First-principles data

[HSE] low quartz (SiO2), F_{O}-Mg_{Si} associate, total magnetization (μB): 1 for q = +2, 0 for q = +1 (remark: it has rearranged away from the named sites; such barriers missed their lab check, and real ones can be far lower): classical capture barrier from the configuration-coordinate curves (hole capture at charge +1) = 0.16 eV